DFT results

According to r2SCAN, tetragonal Nb$_{2}$Sn [I4/mmm] has a shear modulus of 85 GPa and a Young's modulus of 216 GPa.
According to r2SCAN, the (120) surface of YFe4Si2 [Pnnm] has a surface energy of 1.9 J/m².
According to r2SCAN+D4, Bi2SbTe2 [C2/m] has a density of 7.71 g/cm³ and an energy above competing phases of 37 meV/atom.
At the r2SCAN level, a (110) slab of tetragonal Sc$_{2}$RhIn [P4/mmm] shows a work function of 3.9 eV.
At the r2SCAN level, CsLiTeO4 [I-4] shows a bulk modulus of 27 GPa.
At the r2SCAN level, a (21-30) slab of hexagonal LaAu$_{3}$ [P6$_{3}$/mmc] shows a work function of 4.3 eV.
According to r2SCAN, harmonic, Mg32Si15C [Im-3m] (element: C) has a lowest optical phonon at Γ (negative if imaginary) by r2SCAN of 76 cm⁻¹, a highest phonon at Γ without the LO shift by r2SCAN of 357 cm⁻¹, a lowest phonon among the waves that double the cell (negative if imaginary) by r2SCAN of 73 cm⁻¹, a most imaginary phonon (negative, or 0 if there is none) by r2SCAN of 0 cm⁻¹, a top of the phonon spectrum by r2SCAN of 369 cm⁻¹ and a mean phonon frequency by r2SCAN of 233 cm⁻¹.
At the an optimally tuned hybrid (PBE-based, with a spin-orbit correction) level, monoclinic Ga$_{2}$Si$_{2}$O$_{7}$ [P2$_{1}$/c] shows a calculated excess of the least direct gap over the band gap, by the optimally tuned hybrid of 0.04 eV.
At the r2SCAN+rVV10, quasi-harmonic to first order level, ZrNb3C4 [R-3m] shows a mean linear thermal expansion at 300 K by r2SCAN of 6.5 10⁻⁶/K, a mean linear thermal expansion from 300 to 1000 K by r2SCAN of 7.7 10⁻⁶/K, a mean Grüneisen parameter at 300 K by r2SCAN of 2.11 and a thermal pressure coefficient at 300 K by r2SCAN of 5.64 MPa/K.
At the vdW-DF3-opt2 level, trigonal Pb$_{2}$Bi$_{2}$Te$_{5}$ [P-3m1] shows a density of 7.74 g/cm³, an energy above competing phases of 62 meV/atom and a states at Fermi level of 0.08 per eV per atom. Experiment gives Pb2Bi2Te5 (Pb2Bi2Se5 type, P-3m1) a density of 8.1 g/cm³ (film, from lattice parameters, electron diffraction).
At the r2SCAN level, monoclinic Ca$_{7}$Hf$_{12}$SnO$_{32}$ [Cm] shows a shear modulus of 51 GPa and a Young's modulus of 134 GPa.
According to r2SCAN, cubic Li$_{2}$MgAg [F-43m] has a net moment of 0.0 μB per atom.
At the r2SCAN level, interstitial hydrogen in orthorhombic HoNiIn$_{4}$ [Cmcm] (remark: 4f moments left out) shows a binding energy of one added H atom of -0.29 eV, a volume that one added H atom takes up of 4.2 Å³ and a change of the cell's net moment with one H atom added of 0.00 μB.
At the HSE06 level, hexagonal GeO$_{2}$ shows a calculated band gap of 5.5 eV. In experiments on it, the band gap is 6.6 eV (hexagonal, quartz type).
According to r2SCAN, tetragonal IrGa$_{4}$Al [I4/mcm] has a shear modulus of 39 GPa and a Young's modulus of 104 GPa.
At the r2SCAN level, cubic Ni$_{2}$TiO$_{4}$ [Fd-3m] shows a density of 5.29 g/cm³, an energy above competing phases of 0 meV/atom and a cohesive energy of 5.72 eV/atom.